ZrTa6Sn6 [P6/mmm] by DFT-r2SCAN → modulus of the tantalum nuclear quadrupole coupling e²Qq/h 2701 MHz, highest pure quadrupole resonance frequency of tantalum 538 MHz
B11 TiAu [P4/nmm] by DFT-r2SCAN → lightness in the CIE L*a*b* color space 80, color coordinate a* 0.00, b* 7, CIELAB chroma C* 7